DFT results

r²SCAN+rVV10//rev-vdW-DF2 gives SiF2CH3 adsorbed on Si-terminated ZrSi2(021) (axes c < a < b) (remark: the same calculation in rev-vdW-DF2 missed its lab check) a formation energy with CH₄(g), SiH₄(g), HF(g) and H₂(g) as reference species of -3.61 eV. RPBE//rev-vdW-DF2 gives SiH₂I adsorbed on the Si-terminated CoSi₂(111) surface pre-covered by 5.4 Co nm⁻² (in-plane cell area 1.12 nm²) (remark: the same calculation in rev-vdW-DF2 missed its lab check on clean surfaces) a formation energy w.r.t. SiH₄(g) + HI(g) + H₂(g) of -2.65 eV and a ΔE_ads relative to the clean surface (positive = weaker adsorption) of -1.56 eV. r²SCAN+rVV10//rev-vdW-DF2 predicts that CH₂CH₂I* on F-precovered Ru(0001), 11.8 F nm⁻² (in-plane cell area 1.02 nm²) (remark: the same calculation in rev-vdW-DF2 missed its lab check on clean surfaces) has a formation energy w.r.t. CH₄(g) + HI(g) + H₂(g) of 1.58 eV. r²SCAN+rVV10//rev-vdW-DF2 predicts that Ni(CH3CH(CH2)NCHCHNCH(CH3)CH3)(iPr-dad) adsorbed on Al-terminated NiAl(100) (iPr-dad: 1,4-diisopropyl-1,4-diazabutadiene) (remark: the same calculation in rev-vdW-DF2 missed its lab check) has an E_f (vs. Ni(s), CH₄(g), NH₃(g), H₂(g)) of 11.14 eV. optB88-vdW//rev-vdW-DF2 gives H adatom on Si-terminated IrSi(011) (axes b < a < c) at an F precoverage of 5.1 nm⁻² (in-plane cell area 1.57 nm²) (remark: the same calculation in rev-vdW-DF2 missed its lab check on clean surfaces) a formation energy referenced to gas-phase H₂ of -0.52 eV and a ΔE_ads relative to the clean surface (positive = weaker adsorption) of -0.24 eV. r²SCAN predicts that an Al vacancy near the Si₃N₄/polar-Al₀.₂₅Ga₀.₇₅N interfaces (3.9 Å into the Al0.25Ga0.75N from interface 2, the N face, (000-1), of Al0.25Ga0.75N against Si3N4, at a site bonded to 4 N, Fermi level at the VBM of Al0.25Ga0.75N, against fcc Al) (remark: one site in one model; a nearby site is lower; a lower state of another sort isn't counted; not checked against measurements) has a formation energy of the -2 charge state of 11.86 eV. optB88-vdW//rev-vdW-DF2 gives Cu(P(CH3)3) adsorbed on Al/Cu-terminated θ-CuAl2(101) (remark: the same calculation in rev-vdW-DF2 missed its lab check) an E_f (vs. Cu(s), CH₄(g), PH₃(g), H₂(g)) of -0.16 eV. r²SCAN+rVV10//rev-vdW-DF2 predicts that CH3CH2CH adsorbed on Rh(100) (remark: the same calculation in rev-vdW-DF2 missed its lab check) has a formation energy ΔEf with respect to gaseous CH₄ and H₂ of 1.57 eV. rev-vdW-DF2 predicts that adsorbed CC(O)CHC(C)O on the Al/Cu-terminated (001) facet of the η2 phase of CuAl (lattice parameters a > c > b) (remark: this method missed its lab check) has a formation energy w.r.t. CH₄(g) + H₂O(g) + H₂(g) of 6.81 eV. HISS gives interstitial-type O defect near the boundary of non-crystalline HfO₂ on non-crystalline InGa₃Zn₂O₈ (2.5 Å into the amorphous HfO2 from interface 1, bonded to 2 Hf + 1 O at charge +2, bonded to 3 Hf + 1 Zn at charge -2, Fermi level at the VBM of amorphous InGa3Zn2O8, against O2 molecules) (remark: one site in one model; includes a wider rearrangement of the stack; the defect moves or rebonds away from this site; not checked against measurements) a formation energy of the -2 charge state of 6.82 eV. HSE06 predicts that interstitial-type O defect near the boundary of non-crystalline HfO₂ on non-crystalline In₂O₃ (3.1 Å into the amorphous HfO2 from interface 1, bonded to 3 Hf at charge 0, bonded to 3 Hf at charge -2, Fermi level at the VBM of amorphous In2O3, against O2 molecules) (remark: one site in one model; not converged with the cell's size; its depth differs with its charge; not checked against measurements) has a formation energy of the -1 charge state of 2.04 eV. HSE06 predicts that O_i defect in amorphous In-Zn oxide, cation ratio In:Zn = 1:3 (at a site where it rests at charge 0 as a peroxide ion, with O bonded to Zn at 2.01 Å, Zn at 2.09 Å, In at 2.21 Å, and O bonded to Zn at 1.97 Å, In at 2.15 Å, Fermi level at the conduction band minimum, against ½O2) (remark: a learned potential made the glass; not checked against measurements, and a related check on crystals missed; a single hole may be bound too weakly; one site in one model) has an energy required to form the defect in charge state -1 of 0.80 eV. r²SCAN gives O_i near the SiO₂/Al₀.₂₅Ga₀.₇₅N interface, both polar faces of Al₀.₂₅Ga₀.₇₅N (0.5 Å into the amorphous SiO2 from interface 2, the N face, (000-1), of Al0.25Ga0.75N against SiO2, bonded to 1 Ga + 1 Si at charge +2, bonded to 1 Ga + 1 Si at charge -2, Fermi level at the VBM of Al0.25Ga0.75N, against O2 molecules) (remark: one site in one model; the defect moves or rebonds away from this site; not checked against measurements) a formation energy of the +1 charge state of -0.52 eV and a formation energy of the 0 charge state of -0.08 eV. rev-vdW-DF2 gives SiH₂CH₃ adsorbed on the Si-terminated NbSi₂(101̄2) surface pre-covered by 6.5 Br nm⁻² (in-plane cell area 1.53 nm²) (remark: this method missed its lab check on clean surfaces; the surface itself rearranges) a formation energy w.r.t. CH₄(g) + SiH₄(g) + H₂(g) of 0.01 eV and a ΔE_ads relative to the clean surface (positive = weaker adsorption) of 0.86 eV. rev-vdW-DF2 gives HCO adsorbed on ethylbenzene-precovered Mo(321) (1.2 PhEt/nm²) (1.67 nm² cell, PhEt: ethylbenzene) (remark: this method missed its lab check on clean surfaces) a formation energy w.r.t. CH₄(g) + H₂O(g) + H₂(g) of 0.20 eV. HSE06 predicts that substitutional Cl on the O site in amorphous In-Zn-O (In:Zn = 5:1) (averaged across sites, EF at the CBM, relative to half the Cl₂ and half the O₂ energies) (remark: a learned potential made the glass; not checked against measurements; some sites trap no further electrons) has an energy required to form the defect in charge state +1 of 0.71 eV.